PBEsol gives monoclinic Ba₂Ag₃In in Cm a bulk modulus B0 of 40 GPa.
OFR2 predicts that rhombohedral RbCO₃ in R3̄c (remark: doubtful: the average over energy may be far from the value at the Fermi level itself, and can even change the other way) has a N(E) within ~0.2 eV of EF of 1.103 states/eV per atom.
HSE06 predicts that cubic ordered Mg₀.₇₅Zn₀.₂₅Te in P4̄3m (+4.5% equibiaxial strain in (111)) has a calculated E_gap of 2.26 eV.
vdW-DF2 gives monoclinic ordered KYSe₁.₅S₀.₅ in Cm a mixing enthalpy with respect to P3̄m1 KYS₂ and P3̄m1 KYSe₂ of 4.712 meV atom⁻¹.
HSE06 predicts that hexagonal YZrCu₂Al₂ in P6̄m2 (keeping the YZrCu₂Ga₂ lattice) has a calculated E_gap of 0.00 eV.
PBEsol gives triclinic AgGaCl₃Br in P1 (remark: without LO-TO splitting) a top zone-centre optical mode of 353 cm^-1.
PBEsol gives orthorhombic HfZr₂MoN₄ in Pmmm a ΔHf of -1.56 eV atom⁻¹.
MACE-MPA-0 (machine-learned potential) gives tetragonal Ca₄BiTe₂Br in I4/mmm (pressure: 2 GPa) a volume of 31.0 Å^3/atom.
r2SCAN predicts that Ag2CdTiS2Te2 in Fmm2 has a lattice parameter a of 8.347 angstrom, a lattice constant b of 8.751 angstrom, a lattice parameter c of 12.03 angstrom, a density of 5.255 g/cm³ and an average nearest-neighbor distance ⟨dNN⟩ of 2.473 angstrom.
HSE06 predicts that rhombohedral HfNb₃S₆ in R3̄ has a calculated E_gap of 1.13 eV.
MS-PBEl gives orthorhombic CrIrTe in Cmcm (strained +3.6% in shear between [010] and [001]) a N(E) within ~0.2 eV of EF of 0.354 states/eV per atom.
PBEsol predicts that trigonal YAsO₂S in P3m1 has a minimum optical phonon frequency ω_min at the Γ point (imaginary modes negative) of -120.6 cm^-1, an ε∞ (isotropic average) of 8.556, a zero-frequency electronic refractive index (directional average) of 2.925 and an optical anisotropy Δn (ne − no) of -0.052.